Simulation summary

DFT (r2SCAN) predicts that ScRh₆GeP₃ (P6̄) has a net spin moment of 0.0 μB/atom. DFT (r2SCAN) gives gallium ferrite (Cm) a theoretical density of 5.35 g/cm³, an energy above the convex hull of competing phases of 40 meV per atom and a cohesive energy of 5.05 eV atom⁻¹. Experiment gives FeGaO3 (orthorhombic, Pna21) a density of 5.53 g/cm³ (single crystal, X-ray density, Ga(2-x)Fe(x)O3 with x near 1, X-ray diffraction). DFT (r2SCAN) predicts that CsAg₂As (P4/nmm) has a volume per atom of 32 Å3/atom. DFT (r2SCAN) predicts that Mn₄FeIr (P1̄) has an E_f of -0.2 eV atom⁻¹. DFT (r2SCAN) predicts that K2AgF6 (C2/m) has a net spin moment of 0.0 μB/atom. DFT (r2SCAN) predicts that Na₂NiTiO₄ (Pmma) has a volume per atom of 10 Å3/atom. r2SCAN+rVV10 gives tin dichloride difluoride (Cmce) a net spin moment of 0.0 μB/atom. r2SCAN+U, with Yb³⁺ and U = 5 eV gives fergusonite ytterbium tantalate (C2/c) (U: 5, valence: 3) a top of the occupied 4f states (r2SCAN+U) of -2.8 eV and a r2SCAN+U energy of the lowest unoccupied 4f state of 3.1 eV. r2SCAN+rVV10 gives Ca2CrSiN4 (C2) an E_f of -1.2 eV atom⁻¹. r2SCAN+rVV10 predicts that TeSe₂ (C2) has a theoretical density of 5.49 g/cm³, an energy above the convex hull of competing phases of -5 meV per atom and a cohesive energy of 2.65 eV atom⁻¹. DFT (r2SCAN) gives LaPtH6 (R-3m) a volume per atom of 10 Å3/atom. r2SCAN+rVV10 predicts that Ra₂Ba₂SbI₅ (Immm) has a theoretical density of 5.01 g/cm³ and a cohesive energy of 3.65 eV atom⁻¹. DFT (r2SCAN) predicts that LaNiRuSi₂ (I4̄m2) has a net spin moment of 0.0 μB/atom. r2SCAN+rVV10 predicts that Na₃LuI₆ (C2) has a theoretical density of 4.53 g/cm³, an energy above the convex hull of competing phases of 12 meV per atom and a cohesive energy of 3.16 eV atom⁻¹. r2SCAN+rVV10 gives cobalt(II) chromate (Cmcm) a net spin moment of 0.0 μB/atom. r2SCAN+U predicts that Mn2WMoO6 (P1) has a theoretical density of 6.95 g/cm³. DFT (r2SCAN) predicts that YMn3O5 (P21/m) has a volume per atom of 11 Å3/atom. r2SCAN+rVV10 gives PbSn₂Br₆ (R3̄) a theoretical density of 4.80 g/cm³, an energy above the convex hull of competing phases of 44 meV per atom and a cohesive energy of 2.97 eV atom⁻¹. DFT (r2SCAN) gives LiCaFeF₆ (P1) a net spin moment of 0.0 μB/atom. r2SCAN+U gives SrTiF₄ (I4₁/amd) a net spin moment of 0.3 μB/atom. r2SCAN+rVV10 gives LiOH·2H2O (I4cm) a net spin moment of 0.0 μB/atom. DFT (r2SCAN) predicts that BiCdO₂Cl (P2₁/m) has a shear modulus of elasticity of 14 GPa and an E of 38 GPa. DFT (r2SCAN) gives ScTiCo₂H₆ (Amm2) a largest site-resolved magnetic moment of 1.10 μ_B, a magnetization of 0.47 T, a magnitude of the spin polarization at the Fermi level of 100 % and an energy gain of the FM state over the most stable alternative spin configuration of 15 meV per magnetic atom. hybrid DFT (HSE06) gives PbHgF₆ (R3̄) a theoretical smallest valence-to-conduction band separation at the same k-point of 3.08 eV. DFT (r2SCAN) gives Ca₂CoGe₂ (C2/m) an E_f of -0.5 eV atom⁻¹. DFT (r2SCAN) predicts that calcium peroxide (P2₁/c) has a theoretical smallest valence-to-conduction band separation at the same k-point of 3.69 eV. DFT (r2SCAN) gives Gd₂OsIn₈ (P4/mmm) a largest site-resolved magnetic moment of 7.19 μ_B, a magnetization of 0.00 T, a magnitude of the spin polarization at the Fermi level of 0.0 % and an energy gain of the FM state over the most stable alternative spin configuration of -16 meV per magnetic atom. DFT (r2SCAN) gives PdAs₃ (Im3̄) a volume per atom of 21 Å3/atom. DFT (r2SCAN) gives a (111)-oriented perovskite-type CeRh₃B surface a surface energy of 1.9 J m-2. hybrid DFT (HSE06) gives Na₂CaO₂ (Cc) a theoretical bandgap of 3.9 eV. DFT (r2SCAN) predicts that K₂TcO₄ (I4/mmm) has an E_f of -1.8 eV atom⁻¹. HSE06+D3 gives VTcF6 (R-3) a theoretical bandgap of 1.6 eV.